{"formula": "HfO2(-111) (monoclinic, hydroxylated, 2.3 terminal OH nm⁻² + 2.3 bridging OH nm⁻²)", "case": "surface Hf atom (bonded to 6 O, and to 2 O of the adsorbate; 1.6 Å below the adsorbate-free surface's top heavy atom) beside the adsorbed product of the step O-Hf(NEtMe)3* + O3 → O-Hf(NEtMe)2(NMeCHMe-OOOH)* (earlier: Hf(NEtMe)4 binds at O-H and loses NEtMe as HNEtMe), adsorbed at an areal density of 0.76/nm²", "xc": "r²SCAN+rVV10", "remark": "the product may have lower forms", "shortest Hf-O bond distance [Å]": 2.05, "max. Hf-O bond distance [Å]": 2.19, "minimum substrate–adsorbate bond length d(Hf–O) [Å]": 2.40, "maximum Hf–O bond distance to the adsorbate [Å]": 2.55}